First-principles data

Q: What does r2SCAN+rVV10 give for C15H7NO3S (P-1)?
A: The electron effective mass m* is 5.30 m₀.